{"formula": "NaC2N3", "sg": "P21/c", "xc": "an optimally tuned hybrid (PBE-based)", "computed band gap indirectness (E_dir − E_g) from the optimally tuned hybrid [eV]": 0.00, "tuned fraction of short-range exact exchange [%]": 38.4, "spatial spread of the Wannier orbital on which the hybrid functional is tuned [Å²]": 1.20}
{"formula": "monoclinic Ru₂Y₅", "sg": "No. 15", "xc": "r²SCAN", "density [g/cm3]": 5.88, "energy relative to competing phases [meV/atom]": -6, "crystal binding energy relative to isolated atoms [eV/atom]": 5.06, "density of states at the Fermi level [per eV per atom]": 0.77}
{"formula": "rhombohedral As₂₄CuGa₃₁Sb₈", "sg": "No. 160", "xc": "HSE", "computed energy band gap [eV]": 0.0}
{"formula": "hexagonal Co₃Pd", "sg": "No. 194", "xc": "r²SCAN", "maximum local moment m_max [μ_B]": 2.05, "magnetization [T]": 1.46, "abs(P(E_F)) [%]": 38, "magnetic energy difference ΔE = E_other − E_FM (lowest-energy other order) [meV per magnetic atom]": 95}